cubic copper palladium nitride (space group Pm-3m, #221), B-on-N substitution (BN), 1 in every 7 substituted / HSE12s / average DOS within approximately ±0.4 eV of the Fermi level: 0.131 states/eV per atom
tetragonal ordered AlP0.2Sb0.8 (space group I-4, #82), neutral vacant Al site (VAl) (next to 4 Sb), pure-element reservoirs, 40-atom supercell / PET-OMat-S (machine-learned potential) / defect formation energy: 2.50 eV